Computed values

- La₃AsO₆ (space group P1, No. 1): DFT-r2SCAN mass per unit volume 6.04 g/cm3, signed distance to the hull of all other phases (positive above) 77 meV/atom, E_coh per atom 6.27 eV/atom
- Re3S2Br5 (space group R3): r2SCAN+rVV10 mass per unit volume 5.79 g/cm3, E_coh per atom 4.30 eV/atom
- β-V₂Zn₂O₇: r2SCAN+rVV10 mass per unit volume 4.36 g/cm3, signed distance to the hull of all other phases (positive above) 14 meV/atom, E_coh per atom 5.27 eV/atom
- Sb₂O₃ (space group Iba2, No. 45): DFT-r2SCAN mass per unit volume 5.56 g/cm3, signed distance to the hull of all other phases (positive above) 23 meV/atom, E_coh per atom 4.11 eV/atom [expt.: Sb2O3 (phase not stated): cohesive energy = 4.14 eV per atom (heats of formation); Sb2O3 (valentinite, Pccn): density = 5.67 g/cm³]
- TlPt2O3 (space group R-3m): r2SCAN+rVV10 mass per unit volume 10.91 g/cm3, signed distance to the hull of all other phases (positive above) 151 meV/atom, E_coh per atom 4.43 eV/atom
- Ga₂Li₃ (space group R3̄m, No. 166): DFT-PBE mass per unit volume 3.49 g/cm3, signed distance to the hull of all other phases (positive above) -6 meV/atom, E_coh per atom 2.34 eV/atom, DOS(E_F) 0.20 per eV per atom
- SiAsH (space group R3̄, No. 148): DFT-r2SCAN mass per unit volume 3.20 g/cm3, E_coh per atom 3.33 eV/atom
- Be₂Ir₂La (space group I4/mmm, No. 139): DFT-r2SCAN mass per unit volume 11.21 g/cm3, signed distance to the hull of all other phases (positive above) 138 meV/atom, E_coh per atom 5.70 eV/atom, DOS(E_F) 0.34 per eV per atom